Simulation summary

Q: What does r2SCAN give for C (Fd-3m) (in shear on (001) along [100], other stresses relaxed)?
A: The ρv² of the slowest elastic wave under 21% shear strain is 288.2 GPa and the ρv² of the slowest elastic wave under 28% shear strain is 13.6 GPa.

Task: estimate the r2SCAN result for tungsten silicide (WSi₂) (I4/mmm) (C11b-type, uniaxial deformation normal to the (110) plane, zero transverse strain).
Answer: ρv² of the slowest elastic wave at 6% elongation 134.3 GPa and ρv² of the slowest elastic wave at 9% elongation 118.0 GPa

Q: What does r2SCAN give for TaC (Fm-3m) (in tension along [100], other stresses relaxed)?
A: The ρv² of the slowest elastic wave at 5% elongation is 153.2 GPa.

Task: estimate the r2SCAN result for W (Im-3m) (shear plane (123), shear direction [-1-11], remaining stresses zero).
Answer: ρv² of the slowest elastic wave under 17.5% shear strain -0.7 GPa

Q: What does r2SCAN give for Pd (Fm-3m) (shear plane (111), shear direction [11-2], remaining stresses zero) (remark: a lower, probably false magnetic state was set aside)?
A: The ρv² of the slowest elastic wave under 17.5% shear strain is 7.4 GPa.

Task: estimate the r2SCAN result for Si (Fd-3m) (stretched along [111] with all other stress components relaxed to a constant 2 GPa hydrostatic tension, stress and strain in excess of their hydrostatic values).
Answer: ρv² of the slowest elastic wave at 15% elongation 32.9 GPa

Task: estimate the r2SCAN result for SiO₂ (P3₁21) (alpha-quartz, compressed in the [0001] direction with the remaining stresses relaxed to zero) (remark: past the first instability in r2SCAN).
Answer: minimum Christoffel stiffness over all directions and polarizations (14% strain in compression) -8.5 GPa and minimum Christoffel stiffness over all directions and polarizations (16% strain in compression) -21.7 GPa

Q: What does r2SCAN give for molybdenum silicide (MoSi₂) (I4/mmm) (C11b structure, uniaxial tension along [101], all other stress components relaxed) (remark: past the first instability in r2SCAN)?
A: The ρv² of the slowest elastic wave at 12.5% elongation is 63.0 GPa.